Relaxed structures from a DFT study of the recoil ejection of F from the surface of initially bare monoclinic ZrO2(-111), then modified (O replaced by 2 F: 0.8 per nm²)

They can include metastable forms, forms that only their symmetry keeps from distorting, and reference structures, such as a clean host or a free molecule. Many lattices were held, and may come from another functional. Learned potentials proposed many of the starting structures, and made any amorphous part.

A slab (2 F, 71 O and 36 Zr atoms), relaxed in r2SCAN with the first 36 atoms held:
109
Lattice="11.9703 0 0 -4.9808 11.1149 0 0 0 23" pbc="T T F"
O 8.003 3.232 2
O 2.352 6.937 2
O -3.298 10.642 2
O 10.682 0.442 2.446
O 5.031 4.147 2.446
O -0.619 7.852 2.446
O 4.436 0.532 2.537
O -1.214 4.237 2.537
O 5.106 7.942 2.537
O 8.232 0.659 2.927
Zr 9.528 2.347 2.899
O 2.582 4.364 2.927
Zr 3.877 6.052 2.899
O -3.069 8.069 2.927
Zr -1.773 9.757 2.899
O 1.8 2.027 3.142
O 8.12 5.732 3.142
O 2.47 9.437 3.142
Zr 3.832 2.599 3.155
Zr -1.819 6.304 3.155
Zr 4.501 10.009 3.155
Zr 6.307 0.128 3.431
Zr 0.589 0.353 3.428
Zr 0.657 3.833 3.431
Zr 6.909 4.058 3.428
Zr 6.976 7.538 3.431
Zr 1.258 7.763 3.428
O 5.876 2.143 3.948
O 0.226 5.848 3.948
O 6.546 9.553 3.948
O -0.562 2.257 4.149
O 5.758 5.962 4.149
O 0.108 9.667 4.149
O 8.593 3.098 4.498
O 2.943 6.803 4.498
O -2.708 10.508 4.498
O 3.778 2.977 5.133
O -1.87 6.674 5.148
O 4.443 10.38 5.154
O 6.702 0.215 5.524
O 1.044 3.92 5.52
O 7.367 7.636 5.52
O 0.25 0.312 5.743
O 6.553 4.013 5.745
O 0.926 7.73 5.746
Zr 5.556 2.07 6.065
Zr -0.109 5.781 6.054
Zr 6.204 9.493 6.055
O 4.25 0.464 6.164
O -1.395 4.182 6.212
O 4.917 7.887 6.189
Zr -0.295 2.309 6.312
Zr 6.058 6.008 6.319
Zr 0.397 9.714 6.302
Zr 8.595 3.609 6.521
Zr 2.974 7.331 6.532
Zr -2.671 11.002 6.496
O 9.746 1.729 6.601
O -1.554 9.137 6.626
Zr 2.808 3.848 6.743
O 4.108 5.432 6.659
Zr 8.444 0.155 6.808
Zr -2.86 7.528 6.783
O 1.767 1.885 7.097
O 8.108 5.604 7.075
O 2.453 9.318 7.117
O 7.306 1.989 7.316
O 1.652 5.701 7.305
O -3.996 9.397 7.318
O 4.47 2.842 7.651
O -1.066 6.659 7.684
O 5.249 10.366 7.696
O 6.126 6.643 8.316
O 0.44 10.282 8.331
O -0.228 2.812 8.376
O 9.004 3.645 8.622
O -2.373 11.084 8.646
O 3.271 7.364 8.679
O 8.132 0.113 8.931
O 2.46 3.764 8.865
O -3.172 7.467 8.895
O 6.437 3.956 9.171
Zr 1.537 1.784 9.261
Zr 7.744 5.525 9.446
Zr 2.034 5.777 9.391
Zr 2.137 9.283 9.404
Zr -3.59 9.482 9.399
Zr 7.704 2.153 9.508
Zr 4.521 3.358 9.614
O 0.294 0.207 9.72
Zr -1.108 7.028 9.662
O 0.914 7.596 9.688
Zr 5.225 10.738 9.678
Zr -1.311 3.577 9.903
O 0.136 5.21 9.949
Zr 5.147 7.292 9.914
Zr -0.479 11.003 9.946
O 5.782 1.644 10.008
O 6.483 8.969 9.98
O 9.773 1.627 10.208
O 3.908 5.371 10.272
O -2.287 5.491 10.331
O -1.716 9.115 10.283
O 3.295 1.76 10.353
O 4.005 9.18 10.375
O 6.612 6.305 10.842
O 1.032 10.111 10.838
F 0.413 2.681 10.873
F 8.135 3.457 11.053
